DFT results

α-cristobalite SiO2(101) with 4.9 single silanols per nm², band of the O-H stretch of hydrogen-bonded OH bonded to Hf and Si (one mode per cell) at the reacting site before the step O-HfCl3* + H2 → O-HfHCl2* + HCl (earlier: HfCl4 binds at O-H and loses Cl as HCl), 1.6 nm² cell / GGA-PBEsol / mean bond distance of the stretching bonds: 0.998 Å